Task: estimate the HSE06@PBE result for B3NP2 in P3m1.
Answer: theoretical band gap 1.29 eV

Q: What does PBEsol give for CdTiO3 in R3c?
A: The energy relative to the Imma phase is -8.57 meV atom⁻¹.

Task: estimate the optB88-vdW result for 2H-tungsten diselenide.
Answer: lowest zone-center optical phonon frequency (negative if imaginary) 22.59 cm-1

Q: What does LDA give for C2SiTa in R3m, rhombohedral?
A: The density of states N(E) averaged over approximately E_F ± 0.2 eV is 0.392 states/eV per atom and the mean Fermi velocity ⟨v_F⟩ is 3.698 10⁵ m/s.

Q: What does SevenNet-l3i5 (machine-learned potential) give for Al5As2Sb3 in I-4m2?
A: The elastic stiffness constant C44 is 25.91 GPa.

Q: What does MEAM (force field) give for Fe3Co2Ni7 in Amm2 (-1% uniaxial strain along [001])?
A: The elastic strain energy is 0.893 meV atom⁻¹ and the uniaxial stress (+ tensile, − compressive) is -2.577 GPa.

Q: What does PBEsol give for AlB4CdIr4 in C2/m, monoclinic?
A: The ρ_calc is 13.53 g/cm3, the mean nearest-neighbour distance is 2.240 angstrom, the length of lattice vector a is 12.96 angstrom, the lattice constant b is 2.920 angstrom, the cell parameter along the c axis is 6.367 angstrom and the ∠(a, c) of the conventional cell is 104.2 degrees.

Q: What does PBE give for D022 TiAl3 in I4/mmm?
A: The density of states N(E) averaged over approximately E_F ± 0.2 eV is 0.436 states/eV per atom.

Task: estimate the PBEsol result for C2K2Pd in P-3m1, trigonal (constrained to the Rb2PdC2 lattice).
Answer: conduction-band effective mass 0.37 m0

Q: What does LDA give for Mo6S8Sb in R-3, rhombohedral ((0001) in-plane biaxial strain of +3%)?
A: The V/N is 18.2 Å3/atom.

Q: What does PET-MAD-S 1.6 (machine-learned potential) give for Al3Ga5N8 in P3m1, trigonal (+1% axial strain along [1-100] at fixed cross-section)?
A: The elastic strain energy is 1.287 meV atom⁻¹ and the uniaxial stress (+ tensile, − compressive) is 3.642 GPa.

Q: What does vdW-DF-cx give for Al2NP in R3m, rhombohedral ((0001) in-plane biaxial strain of +2.4%) (remark: without LO-TO splitting)?
A: The highest-frequency Γ mode without LO–TO splitting is 630 cm-1.